Cs2GeSe2S (C2/m) / r2SCAN+rVV10 / ratio of bulk modulus to shear modulus: 2.26 / P-wave velocity VP: 2.49 km/s / transverse elastic wave velocity vt: 1.31 km/s / average elastic wave velocity vm: 1.47 km/s / Debye temperature θD: 132 K / minimum lattice contribution to the thermal conductivity: 0.26 W/mK
Ba3 O5 Sc2 Se1 (P4/mmm, No. 123) / DFT (r2SCAN) / ratio of bulk modulus to shear modulus: 1.83 / P-wave velocity VP: 5.17 km/s / transverse elastic wave velocity vt: 2.91 km/s / average elastic wave velocity vm: 3.24 km/s / Debye temperature θD: 366 K / minimum lattice contribution to the thermal conductivity: 0.88 W/mK
Lu2Ta2O7 (lutetium tantalum oxide) (Fd-3m, No. 227) / DFT (r2SCAN) (remark: metallic, and in good metals electrons carry most of the heat) / ratio of bulk modulus to shear modulus: 2.35 / P-wave velocity VP: 5.74 km/s / transverse elastic wave velocity vt: 2.99 km/s / average elastic wave velocity vm: 3.35 km/s / Debye temperature θD: 437 K / minimum lattice contribution to the thermal conductivity: 1.3 W/mK
intermetallic LuPdIn (P-62m, No. 189) / DFT (r2SCAN) (remark: metallic, and in good metals electrons carry most of the heat) / ratio of bulk modulus to shear modulus: 2.84 / P-wave velocity VP: 3.76 km/s / transverse elastic wave velocity vt: 1.84 km/s / average elastic wave velocity vm: 2.07 km/s / Debye temperature θD: 224 K / minimum lattice contribution to the thermal conductivity: 0.55 W/mK
Sr2BiInO6 (strontium bismuth indium oxide) (P21/c, No. 14) / DFT (r2SCAN) / ratio of bulk modulus to shear modulus: 2.07 / P-wave velocity VP: 5.64 km/s / transverse elastic wave velocity vt: 3.05 km/s / average elastic wave velocity vm: 3.41 km/s / Debye temperature θD: 419 K / minimum lattice contribution to the thermal conductivity: 1.1 W/mK
ZnH2Se2O8 (P21/c) / DFT (r2SCAN) / ratio of bulk modulus to shear modulus: 1.80 / P-wave velocity VP: 4.15 km/s / transverse elastic wave velocity vt: 2.35 km/s / average elastic wave velocity vm: 2.61 km/s / Debye temperature θD: 338 K / minimum lattice contribution to the thermal conductivity: 0.93 W/mK
intermetallic Ho5In3 (I4/mcm, No. 140) / DFT (r2SCAN) (remark: metallic, and in good metals electrons carry most of the heat) / ratio of bulk modulus to shear modulus: 2.25 / P-wave velocity VP: 3.27 km/s / transverse elastic wave velocity vt: 1.73 km/s / average elastic wave velocity vm: 1.93 km/s / Debye temperature θD: 191 K / minimum lattice contribution to the thermal conductivity: 0.41 W/mK
Tb3Zn11 (Immm) / DFT (r2SCAN) (remark: metallic, and in good metals electrons carry most of the heat) / ratio of bulk modulus to shear modulus: 1.93 / P-wave velocity VP: 4.21 km/s / transverse elastic wave velocity vt: 2.33 km/s / average elastic wave velocity vm: 2.60 km/s / Debye temperature θD: 298 K / minimum lattice contribution to the thermal conductivity: 0.73 W/mK